First-principles data

[ωB97M-V//ωB97X-D3(BJ)] electron-impact dissociative attachment of ZnClI gas forming ZnI and Cl⁻ (remark: not checked against measurements): thermochemical threshold energy at 0 K = 0.75 eV
[B2GP-PLYP-D3(BJ)//ωB97X-D3(BJ)] the gas-phase dissociative ionization e⁻ + GaH2(NH2) → GaH2 + NH2⁺ + 2 e⁻ (remark: not checked against measurements): thermochemical threshold energy at 0 K = 15.08 eV
[B2GP-PLYP-D3(BJ)//ωB97X-D3(BJ)] the gas-phase dissociative electron attachment e⁻ + InMe(tBu) → In(tBu)⁻ + CH3 (remark: not checked against measurements): thermochemical threshold energy at 0 K = 0.80 eV
[ωB97M-V//ωB97X-D3(BJ)] gas-phase ion-pair formation e⁻ + AlMe(OMe)2 → Al(OMe)2⁺ + CH3⁻ + e⁻ (remark: not checked against measurements): thermochemical threshold energy at 0 K = 10.38 eV